HSE predicts that the point defect Ta_i in β-Si3N4 in #176 (charge +3, spin 1, about S6 symmetry, nucleus: N with 3 Si at 1.69 to 1.74 Å, 4.47 Å from the atom with the most spin, mean of 6 alike) has an isotropic ¹⁴N hyperfine coupling a of 0.58 MHz, an axial ¹⁴N hyperfine coupling b (A∥ = a + 2b) of 0.15 MHz, a quadrupole coupling eQVzz/h of ¹⁴N of -2.40 MHz, a field-gradient asymmetry η of 0.09, a net spin on the atom (in its Voronoi cell) of 0.003 electrons and a net p spin on the atom (in its PAW sphere) of 0.002 electrons.